Simulation summary

Task: estimate the r2SCAN result for Hg_{Si} in α-quartz silica (net magnetization 1 μB (q = +1), 0 μB (q = 0)) (remark: it has rearranged away from the named sites; the same atoms are lower as another defect).
Answer: mass-weighted atomic displacement between the relaxed +1 and 0 charge states 1.85 amu^½ Å and peak atomic displacement for the +1/0 charge-state pair 0.15 Å

Task: estimate the HSE06 result for Nb_{Si} in β-silicon nitride (net magnetization 2 μB (q = -1), 1 μB (q = -2)).
Answer: mass-weighted atomic displacement between the relaxed -1 and -2 charge states 2.17 amu^½ Å and peak atomic displacement for the -1/-2 charge-state pair 0.17 Å

Q: What does HISS give for Se_{O} in m-hafnium oxide (O site with 3 Hf ligands, mean bond length 2.08 Å, net spin moment 1 μB when the charge is +3 and 0 μB when it is +2) (remark: it has rearranged away from the named sites; one charge is never the lowest (negative U))?
A: The mass-weighted atomic displacement between the relaxed +3 and +2 charge states is 4.16 amu^½ Å and the peak atomic displacement for the +3/+2 charge-state pair is 0.28 Å.

Q: What does DD-r2SCAN give for a nearest-neighbor Sn_{In}–Vac_{O} pair in monoclinic IGZO (InGaZnO4) (P2/m, No. 10) (cation-ordered model, In site with 6 nearest-neighbour O averaging 2.19 Å, O site with 1 Ga and 3 In nearest neighbours averaging 2.15 Å, net spin moment 0 μB for charge +3 and 1 μB for charge +2, metastable structure for charge +2) (remark: one charge is never the lowest (negative U); the pair isn't bound at some charges)?
A: The mass-weighted atomic displacement between the relaxed +3 and +2 charge states is 7.25 amu^½ Å and the peak atomic displacement for the +3/+2 charge-state pair is 0.63 Å.

Q: What does DD-r2SCAN give for F on N's site in wurtzite GaN (P63mc) (net spin 0 μB at charge +2 and 1 μB at charge +1) (remark: one charge is never the lowest (negative U))?
A: The mass-weighted atomic displacement between the relaxed +2 and +1 charge states is 3.39 amu^½ Å and the peak atomic displacement for the +2/+1 charge-state pair is 0.67 Å.

Q: What does DD-r2SCAN give for Ni_{Ga} in beta-gallium oxide (Ga site with 6 O ligands, mean bond length 2.00 Å, net spin moment 1 μB when the charge is 0 and 2 μB when it is -1)?
A: The mass-weighted atomic displacement between the relaxed 0 and -1 charge states is 1.97 amu^½ Å and the peak atomic displacement for the 0/-1 charge-state pair is 0.17 Å.

Q: What does HISS give for Cl on C's site next to a vacancy of C in 4H-SiC (P63mc) (on the hexagonal site of C and the hexagonal site of C, net spin 1 μB at charge 0 and 0 μB at charge -1)?
A: The mass-weighted atomic displacement between the relaxed 0 and -1 charge states is 1.05 amu^½ Å and the peak atomic displacement for the 0/-1 charge-state pair is 0.13 Å.

Task: estimate the r2SCAN result for a nearest-neighbor C_{i}–O_{i} pair in diamond cubic silicon (net magnetization 1 μB (q = +1), 0 μB (q = 0)).
Answer: mass-weighted atomic displacement between the relaxed +1 and 0 charge states 0.72 amu^½ Å and peak atomic displacement for the +1/0 charge-state pair 0.05 Å

Task: estimate the HSE06 result for near-interface Si dangling bond (back bonds: 2 N, 1 O) in Si4O5N2 on Si(001) (at a depth of 1.9 Å in amorphous Si4O5N2 from interface 1) (remark: one site in one model; this method missed its lab check; includes rebonding).
Answer: ΔQ between the relaxed geometries of charge states +1 and 0 5.2 amu^½ Å

Task: estimate the DD-r2SCAN result for Cr on Ge's site in diamond-cubic Ge (Fd-3m) (net spin 3 μB at charge -1 and 4 μB at charge -2) (remark: one charge would lose its carrier to a band; this level is far from its measurements).
Answer: mass-weighted atomic displacement between the relaxed -1 and -2 charge states 2.96 amu^½ Å and peak atomic displacement for the -1/-2 charge-state pair 0.15 Å

Q: What does r2SCAN give for Os_{Zr} in monoclinic zirconia (total magnetization (μB): 0 for q = -2, 1 for q = -3, metastable minimum for q = -2) (remark: a lower electronic state was found; one charge is never the lowest (negative U))?
A: The mass-weighted atomic displacement between the relaxed -2 and -3 charge states is 1.89 amu^½ Å and the peak atomic displacement for the -2/-3 charge-state pair is 0.19 Å.

Q: What does HSE06 give for C_{i} in α-alumina (total magnetization (μB): 1 for q = +1, 0 for q = 0, metastable minimum for q = +1) (remark: one charge is never the lowest (negative U))?
A: The mass-weighted atomic displacement between the relaxed +1 and 0 charge states is 1.30 amu^½ Å and the peak atomic displacement for the +1/0 charge-state pair is 0.10 Å.

Q: What does r2SCAN give for Y on Al's site next to a vacancy of Al in wurtzite AlN (P63mc) (net spin 3 μB at charge 0 and 2 μB at charge -1) (remark: the spin is unsure)?
A: The mass-weighted atomic displacement between the relaxed 0 and -1 charge states is 1.71 amu^½ Å and the peak atomic displacement for the 0/-1 charge-state pair is 0.15 Å.

Task: estimate the r2SCAN result for Ir_{i} in zinc-blende gallium arsenide (F-43m, No. 216) (net magnetization 1 μB (q = 0), 0 μB (q = -1)).
Answer: mass-weighted atomic displacement between the relaxed 0 and -1 charge states 5.88 amu^½ Å and peak atomic displacement for the 0/-1 charge-state pair 0.32 Å

Q: What does DD-r2SCAN give for Pd_{Si} in zinc-blende SiGe (ordered compound, not a random alloy, M_tot(q = +1) = 1 μB, M_tot(q = 0) = 0 μB) (remark: the same atoms are lower as another defect; the spin is unsure)?
A: The mass-weighted atomic displacement between the relaxed +1 and 0 charge states is 2.29 amu^½ Å and the peak atomic displacement for the +1/0 charge-state pair is 0.10 Å.

Task: estimate the HSE06 result for oxygen vacancy (V_O) close to the interface between amorphous ZrO2 and amorphous SiO2 (d = 0.3 Å from interface 1 into a-ZrO2, first shell 1 Si / 1 Zr) (remark: one site in one model; a lower structure may be missing; this method missed its lab check; includes rebonding).
Answer: ΔQ between the relaxed geometries of charge states +2 and 0 13.4 amu^½ Å

Task: estimate the HSE06 result for H interstitial near the amorphous Al2O3/amorphous In3GaZn2O8 interface (d = 5.8 Å from interface 1 into a-Al2O3, bonding: 1 O (q = +1), 2 Al (q = -1)) (remark: one site in one model; one charge is only metastable; its depth differs with its charge; this method missed its lab check; includes rebonding).
Answer: ΔQ between the relaxed geometries of charge states +1 and -1 9.8 amu^½ Å

Q: What does HSE06 give for an O vacancy near the interface of amorphous SiO2 on amorphous InGaZnO4 (model 2) (0.5 Å into the amorphous SiO2 from interface 2, at a site bonded to 1 Si + 2 Zn) (remark: one site in one model; includes a wider rearrangement of the stack; not converged with the cell's size; this method missed its lab check; includes rebonding)?
A: The ΔQ between the relaxed geometries of charge states +2 and 0 is 25.6 amu^½ Å.

Q: What does DD-r2SCAN give for Vac_{Si} in sinoite (disilicon dinitride oxide) (net magnetization 1 μB (q = +1), 0 μB (q = 0))?
A: The mass-weighted atomic displacement between the relaxed +1 and 0 charge states is 1.75 amu^½ Å and the peak atomic displacement for the +1/0 charge-state pair is 0.23 Å.

Task: estimate the HSE06 result for H interstitial near the amorphous HfO2/amorphous In2O3 interface (d = 6.8 Å from interface 2 into a-In2O3, bonding: 1 O (q = +1), 2 In (q = -1)) (remark: one site in one model; one charge is only metastable; its depth differs with its charge; this method missed its lab check; includes rebonding).
Answer: ΔQ between the relaxed geometries of charge states +1 and -1 14.8 amu^½ Å

Task: estimate the HSE06 result for interstitial hydrogen near the interfaces of a HfO2/SiO2 bilayer dielectric on Si(110) (1.7 Å into the amorphous HfO2 from interface 3, the second interface of SiO2 with HfO2, bonded to 1 O at charge +1, bonded to 2 Hf at charge -1) (remark: one site in one model; one charge is only metastable; this method missed its lab check; includes rebonding).
Answer: ΔQ between the relaxed geometries of charge states +1 and -1 10.0 amu^½ Å